Simulation summary

DFT-r2SCAN gives Hf4Ru5In (P4/mmm) an unscreened intraband plasma energy of 3.93 eV, a minimum unscreened plasma energy over polarizations of 3.16 eV, a position of the lowest plasmon resonance of 12.92 eV, a solar absorptivity of the opaque material of 49 %, a T_vis of a 10 nm film of 23 % and a hyperbolic window width of 0.00 eV. DFT-r2SCAN gives Ba2MgIn (Fm-3m) an unscreened intraband plasma energy of 3.67 eV, a position of the lowest plasmon resonance of 9.04 eV, a LSPR quality factor −ε′/ε″ (λ = 633 nm) of 0.37, a solar absorptivity of the opaque material of 41 %, a T_vis of a 10 nm film of 31 % and an average interband ε₂ between 800 and 2500 nm of 26. DFT-r2SCAN predicts that Mo2RhPt (Pmm2) has an unscreened intraband plasma energy of 5.98 eV, a minimum unscreened plasma energy over polarizations of 4.83 eV, a position of the lowest plasmon resonance of 12.24 eV, a solar absorptivity of the opaque material of 36 %, a T_vis of a 10 nm film of 11 % and a hyperbolic window width of 0.00 eV. DFT-r2SCAN predicts that Sr₂IrInC (P4/mmm) has an unscreened intraband plasma energy of 4.50 eV, a minimum unscreened plasma energy over polarizations of 4.24 eV, a position of the lowest plasmon resonance of 13.20 eV, a LSPR quality factor −ε′/ε″ (λ = 633 nm) of 0.72, a solar absorptivity of the opaque material of 40 % and a T_vis of a 10 nm film of 41 %. DFT-r2SCAN gives TmCuSb₂ (P4/nmm) an unscreened intraband plasma energy of 5.12 eV, a minimum unscreened plasma energy over polarizations of 2.48 eV, a position of the lowest plasmon resonance of 15.55 eV, a solar absorptivity of the opaque material of 45 %, a T_vis of a 10 nm film of 26 % and a hyperbolic window width of 0.00 eV. DFT-r2SCAN predicts that Nb₁₂Zn₃Sn (Pmmm) has an unscreened intraband plasma energy of 3.17 eV, a minimum unscreened plasma energy over polarizations of 2.79 eV, a position of the lowest plasmon resonance of 19.06 eV, a LSPR quality factor −ε′/ε″ (λ = 633 nm) of 0.23, a solar absorptivity of the opaque material of 35 % and a T_vis of a 10 nm film of 19 %. DFT-r2SCAN gives Hf₂NbRh (P4/mmm) an unscreened intraband plasma energy of 4.73 eV, a minimum unscreened plasma energy over polarizations of 3.41 eV, a position of the lowest plasmon resonance of 13.88 eV, a LSPR quality factor −ε′/ε″ (λ = 633 nm) of 0.38, a solar absorptivity of the opaque material of 36 % and a T_vis of a 10 nm film of 28 %. DFT-r2SCAN predicts that Pd₂TiSb (P4/mmm) has an unscreened intraband plasma energy of 3.47 eV, a minimum unscreened plasma energy over polarizations of 3.10 eV, a position of the lowest plasmon resonance of 16.78 eV, a solar absorptivity of the opaque material of 46 %, a T_vis of a 10 nm film of 24 % and a hyperbolic window width of 0.00 eV.